Simulation summary

Compound; Space group; Case; Theory; E_surf [J m-2]
cerium disulfide; #129; (100) facet, 16.0 Å film; PBEsol; 0.45